DFT results

crystal; space group; functional; remark; highest Γ-point phonon frequency [1/cm]
BaSrAgBi; F-43m; PET-OMat-S (machine-learned potential); without LO-TO splitting; 93